{"formula": "Fe11Rh5", "sg": "P4/mmm, no. 123", "xc": "r²SCAN", "enthalpy of formation [eV/atom]": -0.2}
{"formula": "MgCd3Te4", "sg": "Amm2", "case": "Sn on Te's site", "xc": "the study of a defect (r2SCAN+rVV10, against HSE06's band edges, with one trapped carrier's self-interaction removed)", "E_f(defect) at E_F = (E_V + E_C)/2 for the most favorable chemical potentials [eV]": 1.94}
{"formula": "KCaBr3", "sg": "Pnma, no. 62", "xc": "r²SCAN", "theoretical density [g/cc]": 3.18, "E_hull (compound itself excluded from the hull) [meV per atom]": -7, "cohesive energy (E_coh) [eV/atom]": 3.59}
{"formula": "AlSb2Te2Cl4(10-1) surface", "sg": "P-1, no. 2", "xc": "the study of adsorption in HSE06 (starting from r2SCAN+rVV10's structures)", "energy of adsorption of CO from the Heyd–Scuseria–Ernzerhof (HSE06) functional [eV]": -0.16}